Calculated properties

According to r2SCAN meta-GGA, Pt2TlSn (space group Pmmn) has a L* of 81, a CIELAB a* (+ red, − green) of -1, a b* of 7 and a chroma C* of 7.
At the r2SCAN meta-GGA level, AuCuSb (space group No. 129) shows a L* of 86, a CIELAB a* (+ red, − green) of 0.00, a b* of 2 and a chroma C* of 2.
At the r2SCAN meta-GGA level, BRh3 (space group No. 44) shows a L* of 85, a CIELAB a* (+ red, − green) of 0.00, a b* of 0.00 and a chroma C* of 0.00.
According to r2SCAN meta-GGA, Mg4Pt2Sr (space group No. 136) has a L* of 86, a CIELAB a* (+ red, − green) of -3, a b* of 8 and a chroma C* of 9.
At the r2SCAN meta-GGA level, CoFe2Rh (space group No. 123) shows a L* of 78, a CIELAB a* (+ red, − green) of -1, a b* of -3 and a chroma C* of 3.
At the r2SCAN meta-GGA level, In6Mg12Ru (space group No. 148) shows a L* of 89, a CIELAB a* (+ red, − green) of 0.00, a b* of -1 and a chroma C* of 1.
According to r2SCAN meta-GGA, Mg2AuAl3 (space group P63/mmc) has a L* of 89, a CIELAB a* (+ red, − green) of 0.00, a b* of 1 and a chroma C* of 1.
According to r2SCAN meta-GGA, Al7Ba2Sn (space group No. 115) has a L* of 83, a CIELAB a* (+ red, − green) of -1, a b* of -2 and a chroma C* of 2.
At the r2SCAN meta-GGA level, Ba2InPd4Sn (space group No. 164) shows a L* of 73, a CIELAB a* (+ red, − green) of 1, a b* of 2 and a chroma C* of 2.
According to r2SCAN meta-GGA, Ni4Al3Ge (space group R3) has a L* of 77, a CIELAB a* (+ red, − green) of 2, a b* of 0.00 and a chroma C* of 2.
At the r2SCAN meta-GGA level, BiPd2Y2 (space group No. 127) shows a L* of 77, a CIELAB a* (+ red, − green) of 0.00, a b* of -1 and a chroma C* of 1.
According to r2SCAN meta-GGA, Au3Ga4La2Sc (space group No. 115) has a L* of 78, a CIELAB a* (+ red, − green) of 2, a b* of 2 and a chroma C* of 2.